DFT results

We ran HSE06 ΔSCF on a Zn atom (bonded to 2 O at 1.95 to 1.97 Å and 1 Ga at 2.40 Å; 1.6 Å from the defect's centre; 0.6 Å into the amorphous InGaZn4O7 from the interface) at an O vacancy (charge 0; 2.0 Å into the amorphous InGaZn4O7 from the interface) in a stack of amorphous HfO2 film on amorphous InGaZn4O7 (remark: atoms' shifts narrowly missed their lab check; one small model of the interface; includes a wider rearrangement of the stack; atoms move off their sites) and found that its Zn 2p BE shift vs. the same atom without the defect is 0.23 eV.
We ran r²SCAN ΔSCF on a Zn atom (neighbours O at 1.94, 1.94, 2.00 and 2.11 Å; nearest metal In at 2.97 Å) in amorphous mixed oxide of indium, gallium and zinc in the atomic proportions 4:1:1 (melt-quench model no. 6, without defects) (remark: not checked against measurements; a learned potential made the glass) and found that its ΔEB(Zn 2p) with respect to the pristine-film Zn average is 0.16 eV.
When a Zn atom (neighbours O at 1.95, 2.01, 2.18 and 2.44 Å; H at 1.63 Å; nearest metal Zn at 2.65 Å; 1.63 Å from the defect) at interstitial H (charge -1; as H on metal; nearest metals Zn at 1.6 Å, Zn at 1.7 Å, In at 2.8 Å, Zn at 2.8 Å and Zn at 3.3 Å) in amorphous In-Zn oxide (In:Zn = 1:2) is calculated with r²SCAN ΔSCF (remark: not checked against measurements; a learned potential made the glass; usually not the lowest form at this charge; without the cell's charged background, about 0.2 eV higher per unit of positive charge), the ΔEB(Zn 2p) with respect to the pristine-film Zn average is 0.46 eV.
We ran LAK ΔSCF on r²SCAN geometries on a Zn atom (neighbours O at 1.99, 1.99, 2.01 and 2.48 Å; H at 1.71 Å; nearest metal Ga at 2.82 Å; 1.71 Å from the defect) at interstitial H (charge -1; as H on metal; nearest metals Zn at 1.7 Å, Ga at 1.7 Å, Zn at 2.5 Å, Ga at 2.9 Å and Ga at 3.1 Å) in amorphous Ga-Zn oxide (Ga:Zn = 5:1) (remark: not checked against measurements; a learned potential made the glass; usually not the lowest form at this charge; without the cell's charged background, about 0.2 eV higher per unit of positive charge) and found that its ΔEB(Zn 2p) with respect to the pristine-film Zn average is -0.23 eV.
We ran r²SCAN ΔSCF on a Zn atom (with a share of the trapped electrons; neighbours O at 1.92, 2.02 and 2.26 Å; nearest metal Ga at 2.38 Å; 4.93 Å from the defect) at an O vacancy holding one H (charge -1; as H on metal; the missing O was bonded to 1 Ga and 2 Zn; nearest metals Zn at 1.3 Å, Zn at 2.0 Å, Ga at 2.7 Å, Ga at 3.2 Å and Ga at 3.4 Å) in a-Ga-Zn-O (cation ratio Ga:Zn = 1:2) (remark: not checked against measurements; a learned potential made the glass; metals trap two of the electrons, and in HSE06 such forms are almost never as stable as charge +1; without the cell's charged background, about 0.2 eV higher per unit of positive charge) and found that its ΔEB(Zn 2p) with respect to the pristine-film Zn average is -0.21 eV.
When a Zn atom (neighbours O at 2.03, 2.04, 2.21 and 2.40 Å; H at 1.58 Å; nearest metal Zn at 2.68 Å; 1.58 Å from the defect) at two interstitial H from a split H2 (charge 0; as one H on metal and a hydroxyl; the metals nearest to either H are Zn at 1.6 Å, In at 2.7 Å, In at 2.8 Å, Zn at 2.8 Å and In at 3.1 Å) in amorphous In-Ga-Zn oxide (In:Ga:Zn = 2:1:2) is calculated with LAK ΔSCF on r²SCAN geometries (remark: not checked against measurements; a learned potential made the glass), the ΔEB(Zn 2p) with respect to the pristine-film Zn average is 0.20 eV.
We ran HSE06 ΔSCF on r²SCAN geometries on a Zn atom (neighbours O at 1.97, 1.98, 2.02 and 2.10 Å; nearest metal Zn at 2.95 Å; 2.08 Å from the defect) at an O vacancy (charge +2; the missing O was bonded to 2 In and 2 Zn; nearest metals Zn at 2.1 Å, In at 2.3 Å, Zn at 2.5 Å, In at 3.0 Å and In at 3.6 Å) in a-In-Zn-O (cation ratio In:Zn = 1:1) (remark: not checked against measurements; a learned potential made the glass; includes a lasting rearrangement of the glass; without the cell's charged background, about 0.2 eV higher per unit of positive charge) and found that its ΔEB(Zn 2p) with respect to the pristine-film Zn average is 0.52 eV.
We ran LAK ΔSCF on r²SCAN geometries on a Zn atom (neighbours O at 1.94, 1.96 and 1.97 Å; H at 1.64 Å; nearest metal Zn at 2.89 Å; 1.64 Å from the defect) at an O vacancy holding one H (charge -1; as H on metal; the missing O was bonded to 2 In and 2 Zn; nearest metals In at 1.6 Å, In at 2.0 Å, Zn at 2.1 Å, Zn at 3.2 Å and Zn at 3.5 Å) in amorphous mixed oxide of indium, gallium and zinc in the atomic proportions 5:1:3 (remark: not checked against measurements; a learned potential made the glass; metals trap two of the electrons, and in HSE06 such forms are almost never as stable as charge +1; without the cell's charged background, about 0.2 eV higher per unit of positive charge) and found that its ΔEB(Zn 2p) with respect to the pristine-film Zn average is 0.05 eV.
We ran LAK ΔSCF on r²SCAN geometries on the nearest metal to an H on metal at an O vacancy holding one H (charge +1) in amorphous mixed oxide of indium, gallium and zinc in the atomic proportions 2:1:3 (remark: not checked against measurements; a learned potential made the glass; without the cell's charged background, about 0.2 eV higher per unit of positive charge; some sites include a lasting rearrangement of the glass) and found that its ΔEB(Zn 2p) relative to the Zn average in the defect-free film (minimum of 10 Zn sites) is -0.28 eV and its highest Zn 2p core-level shift among 10 Zn sites, relative to the mean Zn 2p binding energy of the defect-free film is 0.60 eV.
When the nearest metal to an H on metal at an O vacancy holding two H (charge 0) in amorphous mixed oxide of indium, gallium and zinc in the atomic proportions 1:1:2 is calculated with HSE06 ΔSCF on r²SCAN geometries (remark: not checked against measurements; a learned potential made the glass; some sites include a lasting rearrangement of the glass), the highest Zn 2p core-level shift among 7 Zn sites, relative to the mean Zn 2p binding energy of the defect-free film is 0.51 eV and the 1σ width of the Zn 2p core-level shift (CLS) distribution for the 7 sites where that species is Zn is 0.35 eV.
When a Zn atom (neighbours O at 1.90, 1.95, 1.96 and 2.05 Å; nearest metal Ga at 2.79 Å; 2.31 Å from the defect) at an O vacancy (charge +2; the missing O was bonded to 1 In, 2 Ga and 1 Zn; nearest metals In at 2.1 Å, Zn at 2.3 Å, Ga at 2.4 Å, Ga at 2.4 Å and In at 2.8 Å) in amorphous In-Ga-Zn oxide (In:Ga:Zn = 1:3:2) is calculated with HSE06 ΔSCF on r²SCAN geometries (remark: not checked against measurements; a learned potential made the glass; without the cell's charged background, about 0.2 eV higher per unit of positive charge), the ΔEB(Zn 2p) with respect to the pristine-film Zn average is 0.01 eV.
When a Zn atom (with a share of the trapped electrons; neighbours O at 1.90, 1.94 and 2.04 Å; nearest metal In at 2.53 Å; 2.26 Å from the defect) at interstitial H (charge -1; as a hydroxyl; nearest metals Zn at 2.3 Å, Zn at 2.4 Å, Zn at 2.5 Å, In at 2.5 Å and Zn at 2.8 Å) in amorphous mixed oxide of indium, gallium and zinc in the atomic proportions 5:1:6 is calculated with LAK ΔSCF on r²SCAN geometries (remark: not checked against measurements; a learned potential made the glass; it may ionize in a larger cell; metals trap two of the electrons, and in HSE06 such forms are almost never as stable as charge +1; without the cell's charged background, about 0.2 eV higher per unit of positive charge), the ΔEB(Zn 2p) with respect to the pristine-film Zn average is -0.31 eV.